First-principles data

Within r²SCAN+rVV10, polar orthorhombic (Pca21) Hf0.5Zr0.5O2 with Sc on 6.25% of the cation sites and compensating vacancies on 1.56% of the O sites ((111) film at -2% biaxial strain, one quasi-random Hf15Zr15Sc2O63 cell, uniform polarization reversal with the polar and spacer layers swapping roles) (remark: not checked against measurements) is found to have a polarization switching barrier of 50.8 meV per formula unit, an energy of the switched state relative to the initial state, with the dopant sites unchanged of 17.6 meV per formula unit, a spontaneous polarisation along c, taken as half the switched charge of 54.6 μC/cm2 and an out-of-plane P_s of 32.5 μC/cm2.
Within harmonic transition-state theory on RPBE//rev-vdW-DF2, the elementary step RuH(PF2)(PF3)2* + * → Ru(PF2)(PF3)2* + H* on Ru(0001) is found to have a log10 k_f(200 °C) in s⁻¹ of 10.8, a log10 k_f(300 °C) in s⁻¹ of 11.2, a log10 k_f(400 °C) in s⁻¹ of 11.6 and a common logarithm of the rate constant of the back reaction in s⁻¹ per site, at 300 °C and unit coverages of 11.3.
Within RPBE//rev-vdW-DF2, the reaction CHNH* → CH* + NH* on Al-terminated Al3Ta(110) is found to have an activation barrier relative to the adsorbed reactant of 1.09 eV.
An O atom (neighbours Zn at 1.90 Å (which has 4 O), In at 2.04 Å (4 O), In at 2.15 Å (5 O); 2.36 Å from the defect) at an O vacancy holding one H (charge 0; as H on metal; the missing O was bonded to 2 In and 1 Zn; nearest metals In at 1.8 Å, In at 1.9 Å, Zn at 2.2 Å, Zn at 2.5 Å and In at 3.5 Å) in amorphous InGaZnO4 of low density (5.24 g/cm³) was studied in HSE06 on r²SCAN geometries (remark: a learned potential made the glass; this form is never the stable one in HSE06), where its spin-up minus spin-down s-electron count in the atomic PAW sphere equals 0.005 electrons and its l = 1 projected spin population in the atom's PAW augmentation sphere equals 0.082 electrons.
Within binary-encounter-Bethe (BEB) theory on Hartree-Fock orbitals with an ωB97M-V threshold, gaseous Sn(tBu)(NMe2) (name: (tert-butyl)(dimethylamido)tin) (remark: not checked against measurements) is found to have a 50 eV total electron ionisation (EI) cross-section of 21.9 Å², a 70 eV total electron ionisation (EI) cross-section of 22.9 Å², a 100 eV total electron ionisation (EI) cross-section of 22.0 Å², a 200 eV total electron ionisation (EI) cross-section of 17.1 Å², a 500 eV total electron ionisation (EI) cross-section of 9.85 Å² and a 1000 eV total electron ionisation (EI) cross-section of 5.93 Å².
Within r²SCAN-D4/SMD//B3LYP-D4, the aqueous cleavage of the B-N bond of B(OH)2-NHBH2 (a cluster model of boron nitride) by acid hydrolysis with H3O⁺ (3 further explicit waters, etchant at 1 mol/L, associative path) (remark: this method missed its lab check; probably too high, as the hydronium must stay beside the bond) is found to have a Gibbs free energy of activation ΔG‡ at 25 °C for the greatest climb from the reactants or any previously reached minimum of 94.5 kJ/mol and a log10(k_Eyring/s⁻¹) per bond at 25 °C with 1 mol/L etchant of -3.8.
Within r²SCAN+rVV10, wurtzite AlN with Mg on 12.5% of the cation sites and Zr on 12.5% of the cation sites, with the dopants filling whole columns along c (stress-free, Al36Mg6Zr6N48 cell, single domain) is found to have an electronic (clamped-ion) part of the piezoelectric coefficient e33 of -0.44 C/m2, an e33, ionic part of 2.42 C/m2 and an elastic constant C33 without internal-strain relaxation of 412 GPa.
La on Ti's site in rhombohedral BaTiO3 (space group R3m) was studied in DD-RSH-CAM (remark: a lower state may be missing; this method missed its lab check on levels), where its emission FWHM at 300 K for electron capture in charge state 0 equals 0.71 eV.
dissociative electron capture by CdH to give Cd + H⁻ in the gas phase was studied in ωB97M-V//ωB97X-D3(BJ) (remark: not checked against measurements), where its 0 K thermochemical threshold energy equals 0.06 eV.
Vacancy-assisted diffusion of substitutional O on N sites in rock-salt ZrN (space group No. 225) (path: the lowest for long-range travel) was studied in RPBE (remark: a rival form or path lies close; not checked against measurements), where its lowest eigenvalue of the saddle-point elastic dipole tensor relative to the orientation-averaged ground state (positive for lattice expansion) equals 4.4 eV, its middle principal value of the elastic dipole difference between the transition state and the orientational average of the ground state, positive for expansion equals 10.2 eV and its maximum eigenvalue of the elastic dipole difference P_saddle − ⟨P_gs⟩, with ⟨ ⟩ the average over orientations (positive = expansive) equals 19.9 eV.
a 3-atom Co cluster on bare WC(0001), ending in W (lowest form found, unreacted with the surface) was studied in r²SCAN+rVV10 (remark: this method missed its lab check; the reference is hcp Co, though this method puts fcc lower), where its formation energy per atom relative to the bulk metal equals 0.39 eV.
Al_1 on Pd(111) was studied in r²SCAN+rVV10 (remark: this method missed its lab check on barriers; the slab's magnetism may be an artefact), where its adatom migration barrier for hopping in the most favorable direction equals 0.179 eV.
Within B2GP-PLYP-D3(BJ)//ωB97X-D3(BJ), the gas-phase dissociative ionization e⁻ + Co(SiH3)(CO)3 → Co(CO)3⁺ + SiH3 + 2 e⁻ (remark: not checked against measurements; the double hybrid and the other functionals disagree) is found to have a 0 K thermochemical threshold energy of 11.13 eV.
Within r²SCAN, a substrate-free layer, 1.86 nm thick, parallel to the (111) plane of cubic Cu (space group No. 225) (9 atomic layers thick, top surface covered by an ordered fluorine overlayer at 9 atoms nm⁻², T = 300 K, current ∥ [10-1]) (remark: not checked against measurements) is found to have a ballistic conductance per unit width of 21.0 G₀/nm, a specific ballistic conductance G_b/A of 0.878 ×10¹⁵ S/m², a Sharvin conductance per unit area relative to the bulk value of 0.747, a relative conductivity σ/σ_bulk (constant-τ approximation, same τ for both) of 0.584 and a ballistic conductance relative to the clean film along the same crystal direction of 0.740.
Within HSE06, hexagonal Pb3La5P (space group No. 193) (structure optimized with r2SCAN) (remark: its Fermi surface is small, so slight doping could change this greatly; this method found a gap on its coarse mesh, which may be false) is found to have a Fermi velocity averaged over the Fermi surface of 2.37 ×10⁵ m/s.
A Cl atom (no bond to the surface; accepting 3 H bonds from O) of reacted HCl (split into Cl (with no bond to the surface) and H (on O)) on hydroxylated MgO(111) surface with 13.1 bridging OH groups per nm² (coverage 1.09 × 10¹⁴ cm⁻²) was studied in r²SCAN ΔSCF on r²SCAN+rVV10 geometries (remark: not checked against measurements; other products may be lower), where its Cl 2p3/2 binding energy shift relative to Cl bonded to H in gas-phase HCl equals -6.94 eV, its Cl 2p3/2 initial-state shift vs. H-bound Cl in HCl(g) equals -4.83 eV and its final-state effect on the Cl 2p3/2 core-electron binding energy shift from Cl bonded to H in gaseous HCl equals -2.11 eV.
Within HSE06, an O atom (bonded to 2 Si at 1.63 to 1.64 Å with an angle of 125°; 3.1 Å from the defect's centre; 2.6 Å into the amorphous SiO2 from the interface at the Si face (0001) of 4H-SiC) at a Si dangling bond (backed by three C) with added F (charge 0; 0.1 Å into the 4H-SiC from the interface at the Si face (0001) of 4H-SiC) in a stack of SiO2 on the polar planes of SiC (4H polytype, model 2) (remark: one small model of the interface) is found to have a q_IAO(O) in the ground state of -0.91 e.
Within RPBE//rev-vdW-DF2, bond scission in CH3NH* to give CH3* and NH* on NiSi(010) with a mixed Ni–Si termination (axis convention b < a < c) (remark: not checked against measurements) is found to have an energy change of the surface reaction, each species adsorbed on its own of -0.81 eV.
Within PBEsol + Boltzmann transport, D022 Ni3Ta (remark: the same calculation in r2SCAN missed its lab check) is found to have an electrical resistivity due to phonon scattering at 673 K, current along a of 20.2 μΩ·cm, a c-axis phonon-limited resistivity at 673 K of 29.7 μΩ·cm and a direction-averaged phonon-limited resistivity at 673 K of 22.6 μΩ·cm.
Within transition-state theory on optB88-vdW//r²SCAN+rVV10, the reaction MoF6 → MoF5* + F* (with one of the surface's O pulled off it and onto the Mo in the product's settled form) on amorphous HfO2 with 6.7 OH per nm² (1.19 nm² cell, gas at 10 Pa) (remark: r2SCAN+rVV10 missed its lab check on sticking probabilities; a higher saddle may lie on the way; one patch of a glass that a learned potential made; other bonds change too) is found to have a decadic logarithm of the reverse reaction rate constant, k in s⁻¹, at 250 °C of -0.2 and a log10 of the reactive sticking coefficient at 250 °C of 0.0.
Within r²SCAN-D4//ωB97X-D3(BJ), the gas-phase ion-pair formation e⁻ + Fe(CO)(NO) → Fe(NO)⁻ + CO⁺ + e⁻ (remark: not checked against measurements) is found to have a 0 K thermochemical threshold energy of 14.57 eV.
The etch step CH3Cl(g) → CH3 (on 1 Pt) + Cl (on 3 Pt) (CH3Cl breaking its C-Cl bond) on bare Pt(111) surface (in-plane supercell area: 1.07 nm2) was studied in RPBE//r²SCAN+rVV10 (remark: not checked against measurements; its electronic state is in doubt), where its activation energy from the adsorbed state equals 1.44 eV, its saddle-point energy relative to the separated reactants equals 1.65 eV, its E_b,rev equals 1.85 eV and its E_a,overall (largest rise from any state to a later one) equals 1.65 eV.
Within binary-encounter-Bethe (BEB) theory on Hartree-Fock orbitals with an ωB97M-V threshold, gaseous TiHCl (name: chlorohydridotitanium) (remark: not checked against measurements; Hartree-Fock's electronic state may differ from DFT's) is found to have a maximum of the total ionization cross section σ_ion(E) for electron collisions of 7.63 Å² and an electron energy at the ionization cross section maximum of 68 eV.
Hf0.5Zr0.5O2:(In,Ta) in the polar Pca2₁ phase, on 6.25% and 6.25% of cation sites respectively (stress-free, one Hf14Zr14In2Ta2O64 SQS, homogeneous ferroelectric reversal along the tetragonal-mediated path) was studied in r²SCAN+rVV10, where its volume per cation site (TS) equals 33.58 Å3 and its computed electronic band gap (at the transition state) equals 4.32 eV.
Within r²SCAN, an O atom (bonded to 2 In, 1 Ga and 1 Zn; 3.91 Å from the defect) at an O vacancy holding two H (charge +2; as one H on metal and a hydroxyl; the missing O was bonded to 3 In and 1 Zn; nearest metals Zn at 1.9 Å, In at 2.1 Å, In at 2.2 Å, In at 2.4 Å and In at 3.6 Å) in amorphous In-Ga-Zn oxide (In:Ga:Zn = 4:1:1) (remark: not checked against measurements; a learned potential made the glass; without the cell's charged background, about 0.2 eV higher per unit of positive charge; with the core hole its sign may differ) is found to have an O 1s XPS binding energy shift (initial-state approximation) referenced to the mean of all O sites in the defect-free film of 0.75 eV and an O 1s binding energy shift in the initial-state approximation, relative to the same atom without the defect of 0.48 eV.
Within r²SCAN with semicore states, an O atom (bonded to 1 In and 2 Ga at 1.84 to 2.11 Å) in amorphous In-Ga oxide (In:Ga = 1:1) (defect-free, quenched sample 4) (remark: such values missed their lab check; a learned potential made the glass) is found to have a nuclear quadrupole coupling constant C_Q of ¹⁷O of 6.74 MHz.
Within ωB97M-V//ωB97X-D3(BJ), the gas-phase abstraction Ru(C2H5)Cp(CO)2 + OH → Ru(C2H4)Cp(CO)2 + H2O is found to have a quantum tunnelling correction factor at 100 °C from the Eckart model for the highest transition state of 1, a quantum tunnelling correction factor at 200 °C from the Eckart model for the highest transition state of 1, a quantum tunnelling correction factor at 300 °C from the Eckart model for the highest transition state of 1 and a quantum tunnelling correction factor at 400 °C from the Eckart model for the highest transition state of 1.
A C atom (in CH3; bonded to 3 H, and to Si of the surface) of reacted AlMe3 (split into C2H6Al (on F and O) and CH3 (on Si)) on amorphous SiO2 with 4.1 F atoms/nm² (coverage 0.69 × 10¹⁴ cm⁻²) was studied in PBEsol ΔSCF on r²SCAN+rVV10 geometries (remark: not checked against measurements; one small patch, and a learned potential made the glass; the surface is metastable, as it has a lower form; other products may be lower), where its C 1s core-electron binding energy shift (ΔCEBE) relative to C attached to 3 H and Al in an isolated Al(CH3)3 molecule equals 0.96 eV.
A surface Ru atom (bonded to 6 Al and 4 Ru, and to 2 C of the adsorbate; 0.1 Å above the adsorbate-free surface's top heavy atom; one of 2 alike) beside intact adsorbed benzotriazole on clean RuAl(110) surface (coverage 1.00 × 10¹⁴ cm⁻²) was studied in PBEsol ΔSCF on r²SCAN+rVV10 geometries (remark: its lab check passed, but had no case like this), where its Ru 3d5/2 relative binding energy (substrate line set to zero) equals 0.26 eV.
Within r²SCAN on r²SCAN+rVV10 geometries, a Cl atom (in ClMoO2; bonded to Mo) of the adsorbed product of the step O-H* + MoO2Cl2 → O-MoO2Cl* + HCl on GaAs(110) with 1 ML of OH on Ga and 1 ML of H on As (1 ML = one per top-layer atom of that element) (coverage 0.74 × 10¹⁴ cm⁻²) (remark: the surface is metastable, as it has a lower form; the product may have lower forms; less sure, as electrons probably drifted into a level that the hole pulls down) is found to have a Bader charge on core-ionised Cl, counting the hole's positive charge of 0.14 e and a Bader electrons gained by the adsorbate upon core-hole creation (overestimates the charge transfer) of 0.27.
Within rev-vdW-DF2//r²SCAN+rVV10, SiH2I2 on bare beta-Ga2O3(010) (molecular adsorption, coverage 0.73 nm⁻²) (remark: not checked against measurements; partly dissociated, with a bond stretched by over 18%; the surface is metastable, as it has a lower form; at best metastable, as a reacted form is lower in r2SCAN+rVV10) is found to have an adsorption energy, defined as E(adsorbate/surface) − E(surface) − E(free adsorbate) of -1.65 eV.
Within r²SCAN+rVV10, the reaction Hf(Me2amd)2* + 2 F* → Hf vacancy + HfF2(Me2amd)2(g) (Me2amd = N,N'-dimethylacetamidinate) at a top Hf atom (originally bonded to already come out onto the surface, 6.3 Å from its site, and has 6 F) on fluorinated m-HfO2(-111) with 18.3 F/nm² (rebuilt surface geometry, in-plane cell area 1.31 nm²) (remark: not checked against measurements; includes a rearrangement of the surface; the surface has many rebuilt forms, and lower ones may exist; the surface is metastable, as it has a lower form) is found to have a desorption energy (E_des) of the etch product of 4.25 eV.